Relaxed structures from a DFT study of P on C's site next to vanadium (V, which isn't a vacancy) on Si's site in SiC (P63mc); 4H polytype, on the C site with 4 Si at 1.89 Å and the Si site with 4 C at 1.88 to 1.89 Å

They can include metastable forms, forms that only their symmetry keeps from distorting, and reference structures, such as a clean host or a free molecule. Many lattices were held, and may come from another functional. Learned potentials proposed many of the starting structures, and made any amorphous part.

A supercell with the defect (79 C, 1 P, 79 Si and 1 V atoms, charge +2), relaxed in r2SCAN:
160
Lattice="-6.1558 10.6622 0 7.6948 -2.6655 -10.0772 -12.3116 -5.3311 0" pbc="T T T"
Si -6.165 -5.282 -10.07
Si -3.063 -5.279 -10.071
Si 0.005 -5.328 -10.075
Si 1.522 -2.665 -10.076
Si 4.564 -2.682 -10.073
Si -9.196 -0.033 -10.071
Si 3.07 0.001 -10.074
Si -7.641 2.652 -10.071
Si 1.537 2.659 -10.074
Si -0.04 5.292 -10.073
P -10.773 2.667 -8.466
C -6.182 -5.291 -8.191
C -3.048 -5.285 -8.19
C -7.697 -2.666 -8.192
C -4.618 -2.66 -8.19
C 1.518 -2.661 -8.185
C 4.563 -2.664 -8.192
C -1.533 -2.644 -8.186
C -9.212 -0.041 -8.191
C -6.149 -0.001 -8.189
C -3.075 -0.004 -8.184
C 0.002 0.005 -8.185
C 3.073 0 -8.184
C -1.54 2.645 -8.186
C -7.64 2.67 -8.19
C -4.596 2.665 -8.191
C 1.539 2.663 -8.184
C -6.154 5.334 -8.189
C -3.084 5.328 -8.19
C -0.025 5.284 -8.192
Si -0.01 -3.551 -7.557
Si -6.168 -3.524 -7.554
Si -3.064 -3.514 -7.557
Si -7.674 -0.912 -7.554
Si -4.612 -0.887 -7.558
Si -1.532 -0.876 -7.553
Si 1.53 -0.885 -7.554
Si 4.605 -0.883 -7.553
Si -6.113 1.773 -7.554
Si -3.074 1.768 -7.556
Si 0.001 1.772 -7.554
Si 3.078 1.777 -7.558
Si -4.619 4.439 -7.557
Si -1.564 4.408 -7.559
Si 1.538 4.431 -7.553
Si -3.121 7.103 -7.558
Si -4.615 -6.03 -7.524
Si -9.069 1.687 -7.523
Si -7.681 4.451 -7.549
Si -0.166 7.013 -7.526
C -7.692 -6.222 -5.664
C -9.233 -3.553 -5.663
C -6.158 -3.55 -5.662
C -3.081 -3.549 -5.665
C -10.773 -0.883 -5.664
C -7.693 -0.89 -5.663
C -4.62 -0.89 -5.665
C -12.326 1.769 -5.662
C -9.22 1.772 -5.661
C -6.151 1.777 -5.663
C -3.078 1.776 -5.661
C -7.696 4.443 -5.661
C -4.619 4.441 -5.663
C -1.543 4.441 -5.667
C -10.772 4.458 -5.662
C -6.16 7.108 -5.662
C -3.082 7.107 -5.667
C -1.535 -0.883 -5.642
C 1.535 -0.886 -5.644
C 0.001 1.775 -5.644
Si -9.225 -5.329 -5.051
Si -10.766 -2.658 -5.051
Si -3.089 -0.001 -5.051
Si -10.772 2.666 -5.063
Si -1.545 2.67 -5.051
Si -4.617 7.99 -5.051
Si -6.161 -5.323 -5.032
Si -7.693 -2.663 -5.035
Si -4.62 -2.663 -5.038
Si -1.543 -2.67 -5.049
Si -9.229 -0.007 -5.032
Si -6.155 0.001 -5.038
Si 0 0.002 -5.033
Si -7.681 2.671 -5.031
Si -4.616 2.667 -5.037
Si -9.225 5.338 -5.033
Si -6.154 5.33 -5.039
Si -3.082 5.329 -5.042
Si -0.004 5.321 -5.034
Si -1.549 7.999 -5.034
C -9.211 -5.338 -3.161
C -4.62 -2.668 -3.15
C -10.767 -2.642 -3.16
C -12.312 0.001 -3.151
C -9.233 0.005 -3.151
C -6.162 -0.001 -3.152
C -3.101 -0.009 -3.16
C -13.849 2.664 -3.151
C -10.773 2.664 -3.172
C -1.542 2.686 -3.161
C -12.306 5.33 -3.151
C -9.235 5.327 -3.151
C -3.076 5.332 -3.155
C -7.713 7.981 -3.159
C -4.6 7.983 -3.16
C -7.694 -2.665 -3.148
C -7.693 2.666 -3.149
C -4.618 2.665 -3.148
C -6.155 5.329 -3.15
C 0 0 -3.042
Si -10.686 -4.393 -2.568
Si -1.623 0.935 -2.57
Si -6.156 8.788 -2.569
Si -7.673 -4.438 -2.517
Si -12.31 -1.766 -2.521
Si -9.218 -1.76 -2.516
Si -6.156 -1.775 -2.517
Si -3.091 -1.785 -2.522
Si -13.851 0.888 -2.52
Si -10.771 0.892 -2.524
Si -7.695 0.892 -2.519
Si -4.639 0.892 -2.518
Si -15.378 3.548 -2.521
Si -9.235 3.548 -2.524
Si -12.305 3.552 -2.523
Si -6.157 3.553 -2.516
Si -3.09 3.565 -2.519
Si -10.769 6.217 -2.518
Si -7.7 6.198 -2.517
Si -4.612 6.202 -2.52
C -10.662 -4.379 -0.652
V 0 -0.002 -0.732
C -1.646 0.95 -0.653
C -6.157 8.759 -0.653
C -12.31 -1.771 -0.626
C -9.221 -1.757 -0.624
C -6.157 -1.775 -0.623
C -13.85 0.888 -0.626
C -10.772 0.892 -0.629
C -7.697 0.895 -0.626
C -4.638 0.889 -0.626
C -9.235 3.547 -0.629
C -15.382 3.552 -0.626
C -12.304 3.552 -0.628
C -6.157 3.554 -0.622
C -3.087 3.564 -0.627
C -13.827 6.221 -0.626
C -10.765 6.217 -0.625
C -7.702 6.199 -0.626
C -4.612 6.205 -0.628
C -9.239 8.881 -0.627
Si -15.386 0.002 0
Si -12.309 0.014 -0.002
Si -9.23 0.018 0.001
Si -13.835 2.661 -0.001
Si -10.769 2.664 0.001
Si -7.696 2.667 -0.001
Si -12.295 5.327 0
Si -9.239 5.315 0
Si -10.785 7.988 0
